{"compound": "famatinite Ga₀.₇₅Al₀.₂₅As", "system": "(100) in-plane biaxial strain of +1%", "measured": "Ga0.75Al0.25As (alloy, F-43m): band gap 1.81 eV (film, 300 K, direct, reflectivity)", "method": "optB86b-vdW", "calculated smallest direct gap [eV]": 0.628}
{"compound": "AuCu3-type LaBi₃", "method": "DFT-LDA", "density of states within about 0.2 eV of the Fermi level [states/eV per atom]": 0.592}